peroxide O-O bond arising from self-trapping of holes (net charge +2) in the amorphous InGaZnO4 network, on atoms within a few Å of an O site at the top of the valence band, originally bonded to Zn at 1.97 Å, Ga at 1.99 Å, In at 2.13 Å, Zn at 2.16 Å; HSE06 (relaxed in HSE06) (remark: a learned potential made the glass; not checked against measurements, and a related check on crystals missed; one site in one model); U_eff -0.93 eV